Simulation summary

Compound & Space group & System & Functional & Remark & Formation energy [eV] \\
\hline
Mo2WTaN4 & C2 & neutral C interstitial, 24-site supercell, all Δμ = 0 relative to the elemental phases & LAK & doubtful: it includes the strain energy of another functional's geometry & 4.01 \\
cubic barium stannate & Pm-3m & neutral Ba self-interstitial, 40-site supercell, all Δμ = 0 relative to the elemental phases & DFT (r2SCAN) & doubtful & 10.20 \\
Zr6CO & R32 & neutral missing Zr atom (next to 2 C), 32-site supercell, all Δμ = 0 relative to the elemental phases & DFT-PBEsol & - & 4.13 \\
TaW3S2Se6 & P-6m2 & neutral Se-on-S antisite, 48-atom cell, from the pure elements & r2SCAN+D3(BJ) & - & 0.45 \\
GeSi11 & R3 & neutral Si-on-Ge antisite, 48-atom simulation cell, Si-rich chemical potentials & r2SCAN+rVV10 & - & 0.15 \\
W2SrO6 & C2/m & neutral missing W atom, 27-site supercell, all Δμ = 0 relative to the elemental phases & DFT (r2SCAN) & - & 0.09 \\
NiCoMo2 & P4/mmm & neutral Co-on-Mo antisite, 32-site supercell, all Δμ = 0 relative to the elemental phases & PET-OMat-S (machine-learned potential) & - & 0.29 \\
Al2Ga2NP3 & R3m & neutral missing P atom (next to 1 Al and 3 Ga), 32-site supercell, all Δμ = 0 relative to the elemental phases & r2SCAN+D4 & - & 3.42 \\
BeK2GeTe4 & I-4 & neutral missing Te atom, 32-site supercell, all Δμ = 0 relative to the elemental phases & DFT-PBEsol & - & 1.07 \\
WTaZr2C4 & P2/m & neutral missing C atom (next to 1 Ta, 2 W and 3 Zr), 32-site supercell, all Δμ = 0 relative to the elemental phases & DFT (r2SCAN) & - & 0.42 \\
AlMoV6 & Pm-3 & neutral missing Mo atom, 32-site supercell, all Δμ = 0 relative to the elemental phases & r2SCAN+SOC & - & 3.04 \\
AlGa5P3Sb3 & Pmm2 & neutral missing P atom (site 3 of 3), 24-site supercell, all Δμ = 0 relative to the elemental phases & r2SCAN+D4 & doubtful: it includes the strain energy of another functional's geometry & 3.57 \\
CaLaAuSn & F-43m & neutral Ca-on-Sn antisite, 32-atom cell, from the pure elements & r2SCAN+SOC & doubtful & 1.46 \\
ordered Sn0.5Ge0.5Te & Pm & neutral Ge-on-Sn antisite (site 2 of 2), 32-site supercell, all Δμ = 0 relative to the elemental phases & DFT (LDA) & doubtful: it includes the strain energy of another functional's geometry & 0.38 \\
tavorite-type CoLiSO4F & - & neutral H interstitial, 32-site supercell, all Δμ = 0 relative to the elemental phases & r2SCAN+rVV10 & doubtful: it includes the strain energy of another functional's geometry & 1.30 \\
ordered Ge0.5625Si0.4375 & R3m & neutral missing Ge atom (site 5 of 9), 48-atom simulation cell, Ge-rich chemical potentials & DFT (r2SCAN) & doubtful & 2.73 \\